At the r²SCAN+rVV10 level, trigonal vanadium titanium tin carbide (VTiSn2C4) (space group P3m1) shows an electronic density of states near the Fermi level (within about 0.2 eV) of 0.321 states/eV per atom.
At the DFT (PBEsol) level, cubic CHf3Si (space group Pm-3m) shows an electronic density of states near the Fermi level (within about 0.2 eV) of 0.704 states/eV per atom, an isotropic shear modulus μ (Hill approximation) of 29.51 GPa, a modulus of elasticity (Hill average) of 83.53 GPa, an elastic modulus C11 of 244.3 GPa, an elastic modulus C12 of 123.8 GPa and an elastic modulus C44 of 17.49 GPa.
According to hybrid DFT (HSE06), tetragonal intermetallic MgCo3Al2 (space group P4/mmm) has an electronic density of states near the Fermi level (within about 0.2 eV) of 0.211 states/eV per atom.
According to rev-vdW-DF2, tetragonal intermetallic Y3PdAg2 (space group P4/mmm) (at 1 gigapascals) has an electronic density of states near the Fermi level (within about 0.2 eV) of 0.727 states/eV per atom.
At the DFT (PBEsol) level, hexagonal intermetallic SrRh3Sn2 (space group P6mm) (remark: doubtful) shows an electronic density of states near the Fermi level (within about 0.2 eV) of 0.455 states/eV per atom.
According to DFT (LDA), trigonal intermetallic NiAuAgIn2 (space group P3m1) has an electronic density of states near the Fermi level (within about 0.2 eV) of 0.459 states/eV per atom.
According to DFT (r2SCAN), trigonal ordered Hf0.75Ti0.25P (space group P3m1) (at 2.5 gigapascals) has an electronic density of states near the Fermi level (within about 0.2 eV) of 0.281 states/eV per atom.
According to BLYP, MgRhGa (space group P-62m) has an electronic density of states near the Fermi level (within about 0.2 eV) of 0.406 states/eV per atom.
At the HISS level, orthorhombic ordered Hf0.25Ti0.75C (space group Cmmm) shows an electronic density of states near the Fermi level (within about 0.2 eV) of 0.083 states/eV per atom.
According to WC, LuCr2Si2 (space group I4/mmm) has an electronic density of states near the Fermi level (within about 0.2 eV) of 0.441 states/eV per atom and a maximum local spin moment of 1.607 Bohr magnetons.
At the AM05 level, trigonal CIn2NSc4 (space group P-3m1) shows an electronic density of states near the Fermi level (within about 0.2 eV) of 0.538 states/eV per atom.
At the PBEsol+SOC level, tetragonal NbPSi (space group P4/nmm) shows an electronic density of states near the Fermi level (within about 0.2 eV) of 0.233 states/eV per atom.
According to DFT (LDA), cubic intermetallic ZrTiMoCu (space group F-43m) has an electronic density of states near the Fermi level (within about 0.2 eV) of 0.760 states/eV per atom and an average electron speed at the Fermi level of 3.668 10⁵ m/s.
According to r²SCAN+rVV10, rhombohedral zirconium telluride (ZrTe2) (space group R-3m) has an electronic density of states near the Fermi level (within about 0.2 eV) of 0.259 states/eV per atom.
At the DFT (r2SCAN) level, Hf2ZrSe2Te4 (space group P3m1) (-1.6% uniaxial strain along [11-20]) shows an electronic density of states near the Fermi level (within about 0.2 eV) of 0.163 states/eV per atom.
At the DFT (LDA) level, B19 WIr (space group Pmma) (-2.25% biaxial strain in the (010) plane) shows an electronic density of states near the Fermi level (within about 0.2 eV) of 0.592 states/eV per atom and an average electron speed at the Fermi level of 5.923 10⁵ m/s.